First-principles data

[r2SCAN shifted to the HSE06 gap] Na3IrH6 [Pnma]: static refractive index n(0) = 1.80, ε_inf = 3.23, n(589 nm) = 1.84, double refraction at long wavelengths = 0.019, birefringence at 589 nm = 0.023, Abbe coefficient = 29
[r2SCAN+U shifted to the HSE06 gap] NiMgGeO4 [No. 74]: static refractive index n(0) = 1.85, ε_inf = 3.43, n(589 nm) = 1.88, double refraction at long wavelengths = 0.023, birefringence at 589 nm = 0.024, Abbe coefficient = 44
[r2SCAN+rVV10 shifted to the HSE06 gap] AuCl5 [Cmcm]: static refractive index n(0) = 2.22, ε_inf = 4.95, n(589 nm) = 2.45, double refraction at long wavelengths = 0.147, birefringence at 589 nm = 0.279, energy at which direct absorption first reaches 1 per micrometre = 2.32 eV
[r2SCAN+U shifted to the HSE06 gap] NbCoMg30O32 [No. 123]: static refractive index n(0) = 1.75, ε_inf = 3.07, n(589 nm) = 1.72, double refraction at long wavelengths = 0.022, birefringence at 589 nm = 0.055, energy at which direct absorption first reaches 1 per micrometre = 1.80 eV
[r2SCAN+rVV10 shifted to the HSE06 gap] PuInCaCl6 [No. 163]: static refractive index n(0) = 1.73, ε_inf = 3.00, n(589 nm) = 1.76, double refraction at long wavelengths = 0.026, birefringence at 589 nm = 0.028, Abbe coefficient = 34
[r2SCAN+rVV10 shifted to the HSE06 gap] PtS4F [No. 2]: static refractive index n(0) = 2.49, ε_inf = 6.18, n(589 nm) = 2.70, double refraction at long wavelengths = 0.715, birefringence at 589 nm = 0.926, Abbe coefficient = 7.6
[r2SCAN+rVV10 shifted to the HSE06 gap] RbAgCdCl4 [P21/m]: static refractive index n(0) = 1.75, ε_inf = 3.07, n(589 nm) = 1.78, double refraction at long wavelengths = 0.045, birefringence at 589 nm = 0.047, Abbe coefficient = 37
[r2SCAN+rVV10 shifted to the HSE06 gap] C9H16O5 [P21]: static refractive index n(0) = 1.58, ε_inf = 2.50, n(589 nm) = 1.59, double refraction at long wavelengths = 0.009, birefringence at 589 nm = 0.009, Abbe coefficient = 79
[r2SCAN shifted to the HSE06 gap] Ag2ZnS4C4N4 [No. 15]: static refractive index n(0) = 1.93, ε_inf = 3.71, n(589 nm) = 1.99, double refraction at long wavelengths = 0.345, birefringence at 589 nm = 0.390, Abbe coefficient = 21
[r2SCAN+rVV10 shifted to the HSE06 gap] BiCa2KCl8 [No. 10]: static refractive index n(0) = 1.80, ε_inf = 3.23, n(589 nm) = 1.84, double refraction at long wavelengths = 0.021, birefringence at 589 nm = 0.019, Abbe coefficient = 25
[r2SCAN+U shifted to the HSE06 gap] Co3BiRb2F12 [No. 12]: static refractive index n(0) = 1.60, ε_inf = 2.57, n(589 nm) = 1.71, double refraction at long wavelengths = 0.121, birefringence at 589 nm = 0.225, energy at which direct absorption first reaches 1 per micrometre = 2.17 eV
[r2SCAN+rVV10 shifted to the HSE06 gap] KCs2I3 [No. 164]: static refractive index n(0) = 1.71, ε_inf = 2.92, n(589 nm) = 1.75, double refraction at long wavelengths = 0.005, birefringence at 589 nm = 0.006, Abbe coefficient = 27